Calculated properties

PBEsol run on GePd7 [Fm-3m, cubic], +2.4% biaxial strain in the (001) plane, other dimensions held finished: mean density of states in a window of roughly ±0.2 eV centred on EF = 1.364 states/eV per atom, strain energy per atom = 19.03 meV per atom, mean in-plane stress σ∥ (positive = tensile) = 8.587 GPa
AM05 run on CoCu2Sn [F-43m, cubic], on the lattice of Au2CoSn finished: mean density of states in a window of roughly ±0.2 eV centred on EF = 1.005 states/eV per atom, mean carrier speed at the Fermi energy = 2.966 10⁵ m/s, electron spin polarization in an energy window around EF = -60.14 %, highest spin moment of any atom = 1.381 μ_B
AM05 run on Fe4NiPt3 [Pmmm, orthorhombic] finished: mean density of states in a window of roughly ±0.2 eV centred on EF = 0.714 states/eV per atom, electron spin polarization in an energy window around EF = -43.71 %, highest spin moment of any atom = 2.921 μ_B
PBEsol run on As4BGa4Sb [R3m, rhombohedral] finished: mean density of states in a window of roughly ±0.2 eV centred on EF = 0.062 states/eV per atom
r2SCAN run on trigonal BaSi2 [P-3m1], -0.8% uniaxial strain along [11-20] finished: mean density of states in a window of roughly ±0.2 eV centred on EF = 0.283 states/eV per atom, mean carrier speed at the Fermi energy = 5.731 10⁵ m/s, strain energy per atom = 0.460 meV per atom, uniaxial stress (+ tensile, − compressive) = -0.751 GPa
vdW-DF-cx run on AsB4N2P [Pmm2, orthorhombic] finished: mean density of states in a window of roughly ±0.2 eV centred on EF = 0.020 states/eV per atom
vdW-DF3-opt2 run on Au3In2NiSn3 [P3m1, trigonal] finished: mean density of states in a window of roughly ±0.2 eV centred on EF = 0.451 states/eV per atom
optPBE-vdW run on AlB3N3Sb [Pm, monoclinic] finished: mean density of states in a window of roughly ±0.2 eV centred on EF = 0.144 states/eV per atom